Computed values

formula	space group	functional	enthalpy of formation [eV atom⁻¹]
BiO2	P42/mnm	DFT (PBEsol)	-1.01